{"formula": "C₃-back-bonded Si dangling bond near the polar-face interfaces of nitrided SiO2 with 4H-SiC", "case": "0.7 Å into the 4H-SiC from interface 1, the Si face, (0001), of 4H-SiC against nitrided SiO2, total charge 0, reaction: Si-H + H′2 → Si-H′ + HH′", "xc": "HSE06 + transition-state theory with a kT/h prefactor", "remark": "one path at one site in one model; this method missed its lab check", "log10 of the zero-point-corrected forward rate per second (at 125 °C)": -17.3, "log10 of the zero-point-corrected forward rate per second (at 400 °C)": -4.7, "log10 of the zero-point-corrected reverse rate per second (at 125 °C)": -17.3, "log10 of the zero-point-corrected reverse rate per second (at 400 °C)": -4.8}
{"formula": "amorphous Si3N4 film surface with NH2 and NH site densities of 4.3 and 4.3 nm⁻², respectively", "case": "reaction [CH3O3S]* + Hf(NMe2)4 → NMe2* + [CH3O3S]Hf(NMe2)3 (Hf(NMe2)4 = tetrakis(dimethylamido)hafnium) at a full inhibitor layer of methanesulfonic acid (bound by MeSO3H + NH2* → CH3SO3* + NH3; 3.4 per nm²), less one molecule per cell,, A = 1.16 nm² per cell", "xc": "r2SCAN+rVV10", "remark": "not checked against measurements; an unconfirmed saddle; its edge-sharing tetrahedra may be unusually reactive; one patch of a glass that a learned potential made; the slab has a lower form", "transition-state energy (relative to the separated reactants) [eV]": 0.67, "activation barrier (from the adsorbed state) [eV]": 1.69}
{"formula": "the reaction CH2NC* → CH2* + CN* on Al/Rh-terminated RhAl(110)", "xc": "harmonic transition-state theory on RPBE//rev-vdW-DF2", "log10 of the forward rate constant in s⁻¹ (200 °C)": 7.2, "log10 of the forward rate constant in s⁻¹ (300 °C)": 8.4, "log10 of the forward rate constant in s⁻¹ (400 °C)": 9.1, "log10 of the backward rate constant in s⁻¹ (300 °C, per site at unit coverages)": 7.0}
{"formula": "gas-phase ion-pair formation e⁻ + PdMe2 → PdMe⁺ + CH3⁻ + e⁻", "xc": "B2GP-PLYP-D3(BJ)//ωB97X-D3(BJ)", "remark": "not checked against measurements", "thermochemical threshold energy at 0 K [eV]": 10.17}
{"formula": "wurtzite AlN with Sc on 16.7% of the cation sites, with the dopants filling adjacent basal planes in turn", "case": "stress-free, Al40Sc8N48 cell, single domain", "xc": "r2SCAN+rVV10", "clamped-ion piezoelectric constant e33 [C/m²]": -0.51, "internal-strain part of the piezoelectric constant e33 [C/m²]": 2.06, "clamped-ion elastic constant C33 [GPa]": 418}
{"formula": "Al–Cl bond cleavage in Al(acac)Cl* giving Al(acac)* + Cl* on IrAl(110) with Al/Ir termination", "case": "acac: acetylacetonate", "xc": "optB88-vdW//rev-vdW-DF2", "remark": "this method puts whole depositions too far uphill", "reaction energy (each species adsorbed separately) [eV]": 0.51}
{"formula": "Cu_Ni defect 3.8 Å beneath the Si-terminated (111) surface of NiSi2", "xc": "rev-vdW-DF2", "height of Cu above the clean surface's top atoms [Å]": -3.78, "displacement of Cu from the lattice site [Å]": 0.03, "distance from Cu to the nearest Si [Å]": 2.40, "Bader charge of Cu [e]": -0.60, "largest displacement of a host atom [Å]": 0.08}
{"formula": "bilayer of a-Al2O3 on top of a-InGa3Zn2O8", "case": "O atom (bonded to 1 H at 0.98 Å, 1 Ga at 1.84 Å and 1 Zn at 1.99 Å; bonded to the added H; 1.7 Å into the amorphous InGa3Zn2O8 from the interface) at a Ga vacancy with added 2 H (charge -1; 2.4 Å into the amorphous InGa3Zn2O8 from the interface) in a stack", "xc": "HSE06 ΔSCF", "remark": "atoms' shifts narrowly missed their lab check; one small model of the interface; includes a wider rearrangement of the stack", "core-level O 1s binding-energy shift (relative to the mean line inside the amorphous InGa3Zn2O8 without the defect) [eV]": 0.30}
{"formula": "slab model of the orthorhombic Pca21 Hf0.5Zr0.5O2 (001) surface (free-standing, 8 cation layers)", "case": "polar axis: c, cation order: alternating Hf/Zr planes, H2O uptake per face: 2 per 26 Å² cell, face labels: by as-cut polarization", "xc": "r2SCAN on r2SCAN+rVV10 geometries", "remark": "the same calculation in r2SCAN+rVV10 missed its lab check; the film left that phase as it relaxed, and what it became depends on the search; rough, as the bare film leaves this phase", "energy change from the bare film (per H2O taken up, negative if favorable) [eV]": -1.553}
{"formula": "a-SiO2 (4.1 OH/nm²)", "case": "reaction Mo(cht)(CO)3 → Mo(cht)(CO)2* + CO (Mo(cht)(CO)3 = tricarbonyl(cycloheptatriene)molybdenum) at a full inhibitor layer of butylphosphonic acid (bound by BuPO3H2 + OH* → PC4H10O3* + H2O; 3.4 per nm²), A = 1.45 nm² per cell", "xc": "rev-vdW-DF2//r2SCAN+rVV10", "remark": "not checked against measurements; from a constrained structure, not a true saddle; one patch of a glass that a learned potential made; the slab has a lower form", "transition-state energy (relative to the separated reactants) [eV]": 3.51, "activation barrier (from the adsorbed state) [eV]": 4.20, "shift of the transition-state energy by the inhibitor (inhibited less uninhibited surface, each at its best site) [eV]": 2.69}
{"formula": "palladium cluster (n = 6) on a bare GaN(10-10) substrate", "case": "before reaction with the surface", "xc": "rev-vdW-DF2", "remark": "the same calculation in r2SCAN+rVV10 missed its lab check; a larger cell may hold a lower, longer shape", "energy of the heaped or upright form less the flat-lying form [eV]": 0.14}
{"formula": "near-interface dangling-bond defect on a Si atom bonded to three other Si atoms, in Al-doped HfO2/SiO2 on (001) silicon", "case": "0.7 Å into the silicon from its lower (001) interface with SiO2 (interface 4)", "xc": "HISS", "remark": "one site in one model; the same calculation in HSE06 failed its lab check", "effective correlation energy U (charge 0) [eV]": 1.13}